Simulation summary

We ran evGW0@r2SCAN on H12 O9 Te1 Zn1 (R3, no. 146) and found that its calculated E_g (direct) is 7.101 eV.
We ran DFT-PBEsol on Ba3 N2 Ni1 O1 (P4/mmm, no. 123) and found that its DOS within ~0.2 eV of E_F is 0.344 states/eV per atom, its spin polarization around the Fermi energy is 11.79 % and its largest local spin magnetic moment μ_spin is 0.825 μ_B.
We ran DFT-HSE06 on Mn4Co5 (I4/mmm) (+3.6% uniaxial strain along [100], other dimensions held) and found that its calculated band gap E_g is 0.0 eV.
When Ge2 Hf2 Ni4 Si2 Zr1 (Immm, no. 71) is calculated with DFT-r2SCAN, the Debye temperature (elastic) is 474.0 K.
When S7 Sn4 Te1 (P3m1, no. 156) (+3% biaxial strain in (0001), no Poisson relaxation) is calculated with rVV10, the calculated E_g (direct) is 0.468 eV.
When In3 La1 (Pm-3m, no. 221) (same cell size and shape as CaIn3) is calculated with PET-MAD-S 1.6 (machine-learned potential) (remark: without LO-TO splitting), the highest phonon wavenumber at q = 0 (without LO–TO splitting) is 140 cm^-1.
We ran DFT-HSE06 on S1 Sb4 Se5 (C2/m, no. 12) (remark: doubtful: it includes the strain energy of another functional's geometry) and found that its formation energy per atom is -0.2 eV atom⁻¹.
We ran LAK on Au2 Bi1 In1 (P4/mmm, no. 123) (-2.25% strain applied along the [100] axis) and found that its V/N is 27 Å³/atom.
We ran DFT-r2SCAN on MgScAlHfO6 (R3) and found that its formation energy per atom is -3.5 eV atom⁻¹.
We ran MS-PBEl on Al3 Ni2 Ru1 (P-3m1, no. 164) (ε_biax = +0.75% in the (11-20) plane) and found that its calculated band gap E_g is 0.0 eV.
When Fe1 Pb1 Si1 (Ima2, no. 46) is calculated with MACE-MPA-0 (machine-learned potential) (remark: not the ground state), the V/N is 17 Å³/atom.
We ran PBEsol+D3(BJ) on Ba1 Pb3 (R-3m, no. 166) (+2.25% strain applied along the [0001] axis) and found that its DOS within ~0.4 eV of E_F is 0.513 states/eV per atom.
We ran DFT-r2SCAN on Cr1 N3 V1 Zr1 (P3m1, no. 156) (ε_biax = +1.5% in the (0001) plane) and found that its magnetization M is 0.7 μ_B/atom.
We ran DFT-HSE06 on La4PtO8 (Cmmm) (on the lattice of La4NiO8) and found that its mean NN distance is 2.126 angstrom and its average Pt-site bond length (6 nearest neighbors) is 1.977 angstrom.
We ran DFT-r2SCAN on C2 Mo2 N4 Nb3 V1 (Cm, no. 8) and found that its V/N is 10 Å³/atom.
We ran r2SCAN+D3(BJ) on C10H12N2 (P21/c, no. 14) and found that its hole effective mass (harmonic mean over directions) is 2.243 mₑ.